Simulation summary

At the r2SCAN level, SnIr2Hf2 (P4/mbm, tetragonal) shows a plasma frequency of 2.74 eV, a rms Fermi velocity of 6.26 ×10⁵ m/s, a resistivity times mean free path of 43.4 ×10⁻¹⁶ Ω m², a lowest plasma frequency of 2.44 eV, a highest plasma frequency of 2.87 eV and a resistivity times mean free path along best axis of 39.2 ×10⁻¹⁶ Ω m².